Simulation summary

* CrMo2Ti3N6 [P3m1], using the Hf3Mo2CrN6 cell parameters: PW91 calculated energy band gap 0.00 eV